crystal; space group; functional; remark; Pugh's ratio B/G; longitudinal acoustic velocity [km s⁻¹]; vt [km s⁻¹]; average sound velocity [km s⁻¹]; Debye temperature θD [K]; minimum lattice thermal conductivity [W/m·K]
orthorhombic AuZr4N2; Cmcm, #63; r2SCAN meta-GGA; metallic, and in good metals electrons carry most of the heat; 1.97; 5.98; 3.29; 3.67; 433; 1.1
tetragonal Pd3IrCa2Ge4; P-4m2, #115; r2SCAN meta-GGA; metallic, and in good metals electrons carry most of the heat; 2.75; 4.54; 2.25; 2.52; 284; 0.72